Calculated properties

## In-site Mg with added H close to the a-HfO2/a-In3GaZn2O8 interface, 3.2 Å into the amorphous In3GaZn2O8 from interface 1
r²SCAN results
remark: one site in one model; not checked against measurements
energy to release H to an interstitial site 6.3 Å into amorphous In3GaZn2O8, Fermi level at the VBM of amorphous In3GaZn2O8: 0.01 eV
binding energy (positive if bound) relative to interstitial H 6.3 Å into the amorphous In3GaZn2O8, Fermi level at mid-gap of amorphous In3GaZn2O8: 0.29 eV
binding energy of H relative to interstitial H at 6.3 Å into the amorphous In3GaZn2O8, positive for bound, E_F at the a-In3GaZn2O8 CBM: 0.29 eV